First-principles data

boron nitride (BN) (F-43m, no. 216), H-Be pair (H(i)–Be(B)), charge 0, Cs symmetry, atom: the defect's H, with 1 N and 1 Be as neighbours / r²SCAN / N-H-Be angle: 121 ° / d(H···N) to the closest acceptor that N–H points towards: 1.71 Å / N···N distance to the nearest acceptor that the N–H bond points toward: 2.73 Å / θ(N-H...N) to the closest acceptor in front of the N-H bond: 177 °